Computed values

## Zn3SSe2 (space group I-4m2), +2.4% biaxial strain in the (001) plane
Stillinger-Weber (force field) results
E_strain: 7.523 meV per atom
average in-plane stress (tensile positive): 2.285 GPa

## ordered Mg0.4Cd0.6Se (space group R-3m, #166), +3.6% shear strain between [1-100] and [11-20]
optB88-vdW results
E_strain: 3.126 meV per atom
shear stress σs: 1.263 GPa

## rhombohedral graphite (carbon) (space group R-3m, #166), -2.4% biaxial strain in the (0001) plane, other dimensions held
SCAN+rVV10 results
E_strain: 43.97 meV per atom
average in-plane stress (tensile positive): -35.06 GPa

## ordered Mg0.6Zn0.4Se (space group I-4m2, #119), +3% uniaxial strain along [110], other dimensions held
MACE-MPA-0 (machine-learned potential) results
E_strain: 4.656 meV per atom
tension-positive uniaxial stress: 1.926 GPa